{"compound": "otherwise H-saturated Si(110) surface", "system": "band of the bend of SiH bonded to three Si (2 modes per cell) at the reacting site after the step Si2H6(g) → Si2H5* + H* (at two bonded surface atoms (bare Si and bare Si)), cell area 1.3 nm²", "method": "r2SCAN+rVV10", "remark": "not checked against measurements; the product may have lower forms", "per-cell infrared absorption intensity for light polarized normal to the surface [km/mol]": 1.7}
{"compound": "SiO2(101) (α-cristobalite) terminated by 2.4 OH and 2.4 trimethylsilyloxy groups per nm²", "system": "band of the symmetric Si-C stretch of CH3 bonded to Si (mixed with the symmetric Si-O stretch of O bonded to two Si; 4 modes per cell), cell area 1.6 nm²", "method": "GGA-PBEsol", "remark": "not checked against measurements; one of several forms of this termination; less sure, as it couples to atoms that were held; rough, from few k-points", "I_IR per cell (in-plane, x + y) [km/mol]": 15}
{"compound": "OH-terminated α-Al2O3(0001) with 15.3 bridging OH nm⁻²", "system": "band of the bend of OH bonded to two Al (the highest in wavenumber of 3 such; one mode per cell) at the reacting site after the step O-H* + (O)2MoF4* → (O)3MoF3* + HF (earlier: MoF6 binds at O-H and loses F as HF, then the grafted group loses F as HF to another O-H), cell area 1.4 nm²", "method": "r2SCAN+rVV10", "remark": "not checked against measurements; the product may have lower forms", "per-cell infrared absorption intensity for light polarized normal to the surface [km/mol]": 6.9}
{"compound": "a-HfO2 (6.7 OH/nm²)", "system": "band of the O-H stretch of hydrogen-bonded OH bonded to two Hf (one mode per cell) at the reacting site before the step O-HfCl3* + H2O → O-HfCl2(OH)* + HCl (earlier: HfCl4 binds at O-H and loses Cl as HCl), cell area 1.2 nm²", "method": "r2SCAN+rVV10", "remark": "not checked against measurements; one small patch, and a learned potential made the glass", "per-cell infrared absorption intensity for light polarized normal to the surface [km/mol]": 290}
{"compound": "β-Si3N4(0001) with 6.0 NH2 and 6.0 NH per nm²", "system": "band of the antisymmetric Si-N stretch of NH bonded to two Si (one mode per cell) at the reacting site after the step N-H* + SiCl4 → N-SiCl3* + HCl, 1.5 nm² cell", "method": "GGA-PBEsol", "remark": "not checked against measurements; the product may have lower forms; rough, from few k-points", "I_IR per cell (in-plane, x + y) [km/mol]": 140}
{"compound": "clean (0001) surface of ruthenium", "system": "band of the skeletal bend at C bonded to O and W (mixed with the skeletal bend at W bonded to four C and four Ru; the higher in wavenumber of 2 such; 2 modes per cell) at the reacting site after the step W(CO)5* → W(CO)4* + CO* (earlier: W(CO)6 dissociates at its bond to CO), cell area 1.0 nm²", "method": "GGA-PBEsol", "remark": "not checked against measurements; the product may have lower forms", "per-cell infrared absorption intensity for light polarized normal to the surface [km/mol]": 3.4}
{"compound": "a-InGaZnO4 (6.9 OH/nm²)", "system": "band of the torsion of CH3 bonded to C (2 modes per cell) at the reacting site before the step O-SiH2(NHtBu)* + H2O → O-SiH2(OH)* + tBuNH2 (earlier: SiH2(NHtBu)2 binds at O-H and loses NHtBu as tBuNH2), cell area 1.2 nm²", "method": "rev-vdW-DF2", "remark": "not checked against measurements; one small patch, and a learned potential made the glass", "per-cell infrared absorption intensity for light polarized normal to the surface [km/mol]": 0.7}
{"compound": "W(110) covered by half a monolayer of O in 3-fold hollow sites with (2×1) periodicity", "system": "band of the rock of CH3 bonded to N (the highest in wavenumber of 3 such; one mode per cell) at the reacting site after the step SiMe3(NMe2) → SiMe3* + NMe2*, cell area 1.1 nm²", "method": "rev-vdW-DF2", "remark": "not checked against measurements; the product may have lower forms", "per-cell infrared absorption intensity for light polarized normal to the surface [km/mol]": 2.1}